At the LAK on r2SCAN geometries level, an O atom (bonded to 3 In and 1 Zn at 1.94 to 2.20 Å) in amorphous form of InGaZnO4 (defect-free, melt-quenched sample 5) (remark: such values missed their lab check; a learned potential made the glass) shows a nuclear quadrupole coupling constant C_Q of ¹⁷O of -1.88 MHz. At the HSE06-D3(BJ)//r2SCAN+rVV10 level, the reaction O-H* + AlEt3 → O-AlEt2* + C2H6 (first ligand exchange) on monoclinic HfO2(-111) with hydroxyl coverages of 2.3 OH/nm² (terminal) and 2.3 OH/nm² (bridging) (1.31 nm² simulation cell) (remark: not checked against measurements) shows a ΔE_ads before reaction (negative if bound) of -2.26 eV and an overall reaction energy at the best site found, separated reactants to separated products of -3.70 eV. At the B2GP-PLYP-D3(BJ)//ωB97X-D3(BJ) level, gaseous Nb(OEt)3 (name: triethoxoniobium) shows a singlet–triplet splitting ΔE_ST (triplet minus singlet, no ZPE) of 0.36 eV. At the DFT-r2SCAN level, an O atom (bonded to 1 In, 1 Ga and 2 Zn; to 1 In, 1 Ga and 1 Zn without the defect; 3.08 Å from the defect) at an O vacancy holding two H (charge 0; as two H on metals; the missing O was bonded to 2 In, 1 Ga and 1 Zn; nearest metals Zn at 1.9 Å, In at 2.2 Å, Ga at 2.3 Å, In at 2.6 Å and Zn at 3.1 Å) in amorphous In-Ga-Zn oxide (In:Ga:Zn = 2:1:2) (remark: such values missed their lab check; a learned potential made the glass; includes a lasting rearrangement of the glass) shows a nuclear quadrupole coupling constant C_Q of ¹⁷O of 3.32 MHz and an asymmetry η_Q of the quadrupole coupling tensor of 0.56. According to DFT-r2SCAN, a Pd-on-Si substitution (PdSi) in zinc-blende SiGe (atomically ordered alloy, net magnetization 1 μB/cell (q = -1), 0 μB/cell (q = -2)) (remark: the spin is unsure; one charge would lose its carrier to a band; the carrier changes its orbital on the way; from an extrapolated curve; such barriers missed their lab check, and real ones can be far lower) has a classical e⁻ capture barrier (CCD curve crossing, q_initial = -1) of 0.10 eV and a classical thermal barrier for hole capture from the 1D configuration-coordinate model, starting charge state -2 of 1.51 eV. According to DFT-r2SCAN, a Mg-on-Al substitution (MgAl) in trigonal Ni2Al3 (space group P-3m1) (crystallographic position 2d, occupied by Al in the ideal crystal) has a ΔV_rel, 180-site supercell of 4.4 Å3, a shortest defect–Ni distance of 2.50 angstrom and a Bader charge of the Mg defect atom of 1.57 e. According to transition-state theory on HSE06-D3(BJ)//r2SCAN+rVV10, tris(acetylacetonato)ruthenium adsorbed on amorphous MoO3 with 4.1 OH per nm² (a model of molybdenum's native oxide) (1.46 nm² cell) (remark: not checked against measurements; an electron probably moves on adsorption; one patch of a glass that a learned potential made; the adsorbed molecule is an ion) has an activation energy of non-dissociative desorption at 250 °C (Arrhenius) of 1.84 eV, a lg(k_des/s⁻¹), molecular desorption, T = 150 °C of -2.1, a lg(k_des/s⁻¹), molecular desorption, T = 250 °C of 2.1, a lg(k_des/s⁻¹), molecular desorption, T = 350 °C of 5.0 and a lg(k_des/s⁻¹), molecular desorption, T = 450 °C of 7.0. At the scalar-relativistic MP2 level, an isolated B⁰–N⁰ atom pair (lowest-energy electronic solution found, vs. two non-interacting atoms) (remark: not checked against measurements) shows an interaction energy ΔE_int at 0.05 Å of 7370.5 eV, an interaction energy ΔE_int at 0.07 Å of 4738.0 eV, an interaction energy ΔE_int at 0.1 Å of 2870.8 eV, an interaction energy ΔE_int at 0.125 Å of 2045.3 eV, an interaction energy ΔE_int at 0.2 Å of 896.3 eV and an interaction energy ΔE_int at 0.25 Å of 566.0 eV.